Simulation summary

Q: What does HSE06 give for tetragonal neodymium vanadate (remark: 4f levels left out)?
A: The calculated band gap is 4.5 eV.
In experiments on it, the optical gap is 3.72 eV (zircon, single crystal, 298 K, direct, optical absorption).

Q: What does an optimally tuned hybrid (PBE-based) give for NaBiTi2O6 (sodium bismuth titanate) (space group Pmc21)?
A: The tuned share of exact exchange at short range is 19.1 % and the spread of the Wannier function that it's tuned on is 1.60 Å².

Q: What does PBE give for TlTaF6 (space group R-3m)?
A: The volume is 19 Å³ per atom.

Task: estimate the r²SCAN+rVV10 result for cesium cobalt iron oxide (CsCoFeO4) (space group I-4).
Answer: volume 20 Å³ per atom

Task: estimate the r²SCAN+U result for SrFeTeO6 (space group C2).
Answer: density 4.93 g/cm³ and energy above competing phases 17 meV/atom

Q: What does HSE06 give for Cs2AuBi intermetallic (space group Cmcm)?
A: The calculated band gap is 1.3 eV.

Task: estimate the r²SCAN+rVV10 result for PbC8Bi (space group Pmmm).
Answer: volume 16 Å³ per atom

Q: What does PBE give for CeRh intermetallic (space group Cmcm)?
A: The volume is 22 Å³ per atom.

Task: estimate the r2SCAN result for BeCO3 (beryllium carbonate) (space group P42/mnm).
Answer: volume 12 Å³ per atom

Task: estimate the r2SCAN result for tantalum cobalt rhodium hydride (TaCo2RhH) (space group P4/mmm).
Answer: density 12.67 g/cm³, energy above competing phases 32 meV/atom, cohesive energy 5.24 eV/atom and states at Fermi level 0.22 per eV per atom

Task: estimate the PBE result for BaAu2 intermetallic (space group Pnma).
Answer: density 9.73 g/cm³, energy above competing phases 145 meV/atom, cohesive energy 3.27 eV/atom and states at Fermi level 0.25 per eV per atom

Q: What does r2SCAN give for scandium vanadium hydride (ScV2H7) (space group P4/nmm)?
A: The density is 3.84 g/cm³, the energy above competing phases is 46 meV/atom, the cohesive energy is 3.34 eV/atom and the states at Fermi level is 0.17 per eV per atom.

Q: What does r2SCAN give for cerium titanium antimonide (Ce3TiSb5) (space group P63/mcm)?
A: The formation energy is -1.1 eV per atom.

Task: estimate the PBE result for PbI2 (lead iodide) (space group C2/m).
Answer: density 4.71 g/cm³, energy above competing phases 69 meV/atom and cohesive energy 2.46 eV/atom
In the lab, PbI2 (P-3m1) shows a density of 6.12 g/cm³ (specific gravity) and a cohesive energy of 1.97 eV per atom.

Q: What does r²SCAN+rVV10 give for PbF2 (lead fluoride) (space group P-62c)?
A: The calculated band gap is 4.2 eV.
Experimentally, PbF2 (phase not stated) has a band gap of 5.8 eV (300 K).

Task: estimate the r2SCAN result for Tl2UTcO6 (space group Fm-3m).
Answer: net magnetic moment 0.0 μB per atom